First-principles data

Q: What does r2SCAN ΔSCF on r2SCAN+rVV10 geometries give for a C atom (bonded to 2 H and 2 C; one of 2 alike) of intact adsorbed Mg(EtCp)2 on α-Al2O3 (0001) (hydroxylated, bridging OH: 15.3 nm⁻²) (coverage 0.73 per nm²) (remark: not checked against measurements; partly dissociated, with a bond stretched by over 18%)?
A: The core-level C 1s binding-energy shift (relative to C bonded to 2 H and 2 C in gaseous Mg(EtCp)2) is -2.38 eV, the initial-state part of the C 1s shift (relative to C bonded to 2 H and 2 C in gaseous Mg(EtCp)2) is -1.62 eV and the final-state (screening) part of the C 1s shift (relative to C bonded to 2 H and 2 C in gaseous Mg(EtCp)2) is -0.76 eV.

Q: What does r2SCAN+rVV10 give for the reaction Ga-O + NH3 → Ga-NH2 + H-O of one molecule with one Ga-O bond in amorphous Ga2O3 network (lowest found in a search over such bonds) (remark: this method missed its lab check on reaction energies; a learned potential made the glass; the search is unsure in glasses with a metal; the attacked bond doesn't fully break; includes a lasting rearrangement of the glass)?
A: The ΔEr with respect to the isolated gas molecule and the empty glass host (exothermic if < 0) is -1.18 eV.